* silicon on the hafnium site near the interface of o-Hf0.5Zr0.5O2(100) on a-SiO2, 6.3 Å deep on the o-Hf0.5Zr0.5O2 side of interface 1, site bound to 7 O: hybrid DFT (HSE06) (remark: one site in one model; a metastable level; this method missed its lab check; includes rebonding) vertical level above valence band of orthorhombic Hf0.5Zr0.5O2 (charge -1 to 0) 2.64 eV, relaxation energy after the vertical transition (charge -1 to 0) 2.48 eV, mass-weighted displacement ΔQ between the charge states (0/-1) 7.3 amu^½ Å